DFT results

Compound  Symmetry  Theory  Magnetic moment [μB per atom]
LaCo9Ge4  I4/mcm, no. 140  DFT (PBE)  0.50